{"compound": "Hg2SSe", "space_group": "P3m1", "method": "PET-OMat-S (machine-learned potential)", "E_f [eV per atom]": -0.15}